Computed values

barium oxide (BaO) (P6$_3$mc) by rVV10 → volume 25 Å³ per atom
scandium tantalate (ScTaO$_4$) (I-4m2), -2.25% uniaxial strain along [001], other dimensions held by GGA-PBEsol (remark: without LO-TO splitting) → highest zone-center phonon 689 cm⁻¹
Pt3S2Se4 (P3m1) by rev-vdW-DF2 → volume 20 Å³ per atom
ε-Au$_3$In, -1% uniaxial strain along [001] by GGA-PBEsol (remark: doubtful) → energy relative to the unstrained cell 0.518 meV/atom